First-principles data

One impact of a neutral 35 eV Ar atom on initially clean buckled-dimer Si(100)-p(2×2) with 13.5 F atoms added per nm² (along the surface normal, aiming point 0.1 Å from the uppermost Si atom, trajectory missing F 0.8 Å above the top by 1.30 Å and F 0.6 Å above the top by 1.50 Å, 0 K slab, depth d > 0 below the host's highest atom, d < 0 above it) was studied in r2SCAN molecular dynamics (remark: one trajectory, not a mean), where its kinetic energy of the projectile (at 53 fs) equals 1.78 eV, its kinetic energy of the projectile (at 73.4 fs) equals 2.08 eV, its kinetic energy of the projectile (at 92.7 fs) equals 2.23 eV and its kinetic energy of the projectile (at 111.5 fs) equals 2.26 eV.
Within r2SCAN molecular dynamics, one impact of a neutral 5 eV Cl atom on adsorbate-free W(110) (normal incidence, impact parameter 0.87 Å to a topmost W and 0.84 Å to a second W 2.1 Å below the top, T = 0 K, at maximum force on the projectile) (remark: the total energy wasn't well conserved; one trajectory, not a mean) is found to have a kinetic energy of the projectile of 2.09 eV.
Within r2SCAN molecular dynamics, one impact of a neutral 50 eV Ar atom on Mo(110) covered by a half-monolayer O adlayer in threefold hollows, (2×1) periodicity (incident at 30° from the normal, on a line that passes 0.18 Å from Mo at the top and 1.82 Å from O 1.1 Å above the top, slab at 0 K, depths below the host's highest atom, negative above it) (remark: one trajectory, not a mean) is found to have a kinetic energy of the projectile (at 24.7 fs) of 5.48 eV, a kinetic energy of the projectile (at 35.4 fs) of 10.25 eV, a kinetic energy of the projectile (at 45.3 fs) of 11.56 eV, a kinetic energy of the projectile (at 54 fs) of 11.77 eV, a kinetic energy of the projectile (at 62.6 fs) of 11.80 eV and a kinetic energy of the projectile (at 71.2 fs) of 11.78 eV.